Computed values

orthorhombic ordered Sn$_{0.25}$Ge$_{0.75}$Se$_{0.75}$Te$_{0.25}$ (space group #38), (100) biaxial strain, ε = -1% by DFT (LDA) -> R(589 nm) 72.13 %, refractive index n (λ = 589 nm) 4.115, Im(ñ) at 589 nm 5.736, refractive index n (λ = 193 nm) 1.359, Im(ñ) at 193 nm 1.949
trigonal Mo$_3$CrAl$_2$C$_2$ (space group #156), +2.25% shear deformation between [1-100] and [11-20] by DFT (r2SCAN) -> R(589 nm) 41.14 %, refractive index n (λ = 589 nm) 2.917, Im(ñ) at 589 nm 2.116, refractive index n (λ = 193 nm) 2.091, Im(ñ) at 193 nm 2.837
monoclinic Sc$_2$FeC$_2$ (space group #12) by DFT (r2SCAN) -> R(589 nm) 41.77 %, refractive index n (λ = 589 nm) 2.713, Im(ñ) at 589 nm 2.202, refractive index n (λ = 193 nm) 1.637, Im(ñ) at 193 nm 1.695
orthorhombic cobalt monoboride (space group #62) by TM -> R(589 nm) 61.30 %, refractive index n (λ = 589 nm) 2.958, Im(ñ) at 589 nm 3.862, refractive index n (λ = 193 nm) 2.100, Im(ñ) at 193 nm 1.966
tetragonal ordered SnS$_{0.4}$Se$_{0.2}$Te$_{0.4}$ (space group #107), lattice parameters set to Ge$_5$S$_2$SeTe$_2$ values by LAK -> R(589 nm) 59.88 %, refractive index n (λ = 589 nm) 4.112, Im(ñ) at 589 nm 3.856, refractive index n (λ = 193 nm) 1.135, Im(ñ) at 193 nm 1.933
tetragonal Cr$_2$Ga (space group #140) by DFT (r2SCAN) (remark: doubtful: it relaxed to a cell whose proportions differ from the given one's by over 8%) -> R(589 nm) 53.44 %, refractive index n (λ = 589 nm) 4.353, Im(ñ) at 589 nm 2.956, refractive index n (λ = 193 nm) 1.759, Im(ñ) at 193 nm 2.159
tetragonal tantalum monophosphide (space group #109), (100) biaxial strain, ε = +1.5% by DFT-PBEsol -> R(589 nm) 49.84 %, refractive index n (λ = 589 nm) 4.312, refractive index n (λ = 193 nm) 2.457, Im(ñ) at 193 nm 2.700
monoclinic KHSe (space group #9) by B3PW91 -> R(589 nm) 5.512 %, refractive index n (λ = 589 nm) 1.614, Im(ñ) at 589 nm 0.000, refractive index n (λ = 193 nm) 2.169, Im(ñ) at 193 nm 0.272